{"formula": "OH⁻ + CrO fragmentation channel in DEA to gaseous CrO(OH)", "xc": "CCSD(T)//ωB97X-D3(BJ)", "remark": "not checked against measurements; some of this molecule's thresholds have a large triples correction", "thermochemical threshold energy at 0 K [eV]": 3.05}
{"formula": "amorphous In-Ga oxide (In:Ga = 1:1)", "case": "O atom (bonded to 3 In at 2.03 to 2.14 Å), defect-free, quenched sample 3", "xc": "LAK on r2SCAN geometries", "remark": "such values missed their lab check; a learned potential made the glass", "quadrupole coupling C_Q of ¹⁷O [MHz]": 3.93}
{"formula": "dissociation equilibrium [Ga(C2HO4)(H2O)5]²⁺ ⇄ H⁺ + [Ga(C2O4)(H2O)4]⁺ + H2O in aqueous medium", "case": "ligand, in any protonation state: oxalate", "xc": "r2SCAN-D4/SMD//B3LYP-D4 with 12 explicit outer waters", "remark": "the same calculation in ωB97M-V/SMD missed its lab check; the method's mean absolute error on like measurements is 2.6 log units", "pKa at 25 °C": -5.5}
{"formula": "amorphous InGaZnO4 generated with a cooling rate of 270 K/ps", "case": "O atom (neighbours Zn at 1.91 Å (which has 4 O), Zn at 1.95 Å (3 O), Zn at 2.05 Å (4 O), In at 2.23 Å (5 O); 2.68 Å from the defect) at an O vacancy (charge 0; the missing O was bonded to 2 In, 1 Ga and 1 Zn; nearest metals Ga at 1.6 Å, In at 1.9 Å, Zn at 2.0 Å, In at 2.3 Å and In at 3.6 Å)", "xc": "DFT (r2SCAN)", "remark": "such values missed their lab check; a learned potential made the glass", "quadrupole coupling C_Q of ¹⁷O [MHz]": 2.58, "field-gradient asymmetry η": 0.31}